Computed values

When AlGa2InO6 (R3) is calculated with PBEsol+D3(BJ) (remark: doubtful: it includes the strain energy of another functional's geometry), the formation energy referenced to the R3 phases of In3AlO6 and Ga3AlO6 is 17.74 meV per atom.